Q: What does MACE-MPA-0 (machine-learned potential) give for InGaAsSb (Pmm2) (on the lattice of InGaPSb)?
A: The minimum optical phonon frequency ω_min at the Γ point (imaginary modes negative) is 45.48 cm^-1.

Q: What does revPBE give for wurtzite InAs (P63mc) (-3% biaxial strain in the (0001) plane)?
A: The minimum optical phonon frequency ω_min at the Γ point (imaginary modes negative) is 39.07 cm^-1.

Task: estimate the PBE result for TaSiGe₂ (P4̄m2).
Answer: minimum optical phonon frequency ω_min at the Γ point (imaginary modes negative) 16.58 cm^-1

Task: estimate the PBEsol result for AgWO₃ (Pm3̄m).
Answer: minimum optical phonon frequency ω_min at the Γ point (imaginary modes negative) 79.69 cm^-1

Task: estimate the PBEsol result for 4H-Ge ((0001) biaxial strain, ε = -4.5%).
Answer: minimum optical phonon frequency ω_min at the Γ point (imaginary modes negative) 44.18 cm^-1

Q: What does PBE give for half-Heusler ScPdSb (F-43m) (+2.25% biaxial strain in the (110) plane, other dimensions held)?
A: The minimum optical phonon frequency ω_min at the Γ point (imaginary modes negative) is 149.0 cm^-1.

Q: What does PBEsol give for YInN₂ (R3̄m) (under 4.5 GPa pressure)?
A: The minimum optical phonon frequency ω_min at the Γ point (imaginary modes negative) is 116.9 cm^-1 and the average high-frequency dielectric constant is 8.656.

Q: What does Stillinger-Weber (force field) give for CdZn₂Te₃ (P6₃mc)?
A: The minimum optical phonon frequency ω_min at the Γ point (imaginary modes negative) is 24.49 cm^-1.